tetragonal cesium rubidium cadmium hydride (CsRb₂CdH₅) (space group I4/mcm), native Rb interstitial by r2SCAN with HSE06 band edges → (0/+) CTL above the VBM 3.59 eV, (0/+) CTL below the CBM 0.20 eV